According to DFT-PBEsol, tetragonal SbBN<sub>2</sub> [#115] has a volume per atom of 10.4 Å3/atom.
According to DFT-PBEsol, SrI2 [Fm-3m] has a bulk elastic modulus of 25 GPa.